{"formula": "Ta6Nb5(100) slab", "sg": "C2/m", "case": "thickness t = 5.9 Å", "xc": "r2SCAN+rVV10", "density of states within about 0.2 eV of the Fermi level [states/eV per atom]": 1.199}
{"formula": "Heusler Co2MnGa", "sg": "Fm-3m", "case": "W_Mn center, substituted fraction x = 1/8", "xc": "DFT (r2SCAN)", "substitution energy [eV]": 0.00}